calcite calcium carbonate (R-3c)
functional: r²SCAN, Reuss's bound, as under hydrostatic pressure
bulk modulus: 79 GPa
measured: bulk modulus 73 GPa (calcite, 298 K, adiabatic, polycrystalline average)

Mn2BaSb2 (I4/mmm)
functional: RPBE
remark: in its own antiferromagnetic order
magnetization M: 0.00 Bohr magnetons per atom